HSEsol predicts that Mg5O8Zn3 in P3m1, No. 156 has a calculated largest spacing between adjacent energy levels near the Fermi level of 3.460 eV and a calculated E_LUMO − E_HOMO of 3.460 eV.

HSE predicts that a neutral vacancy on the Hf sublattice in Ba2HfSe4 in P21/m, No. 11 (simulation box of 28 atoms) has a calculated largest spacing between adjacent energy levels near the Fermi level of 2.131 eV and a calculated E_LUMO − E_HOMO of 2.131 eV.

HSE predicts that a Ta dopant on an Ag site (5-fold site) in Ag6O8SSi in I41/amd, No. 141 (1 out of 12) (remark: doubtful) has a calculated largest spacing between adjacent energy levels near the Fermi level of 0.338 eV.

HSE gives Sr2GeO4 in I4/mmm a calculated largest spacing between adjacent energy levels near the Fermi level of 4.612 eV and a calculated E_LUMO − E_HOMO of 4.612 eV.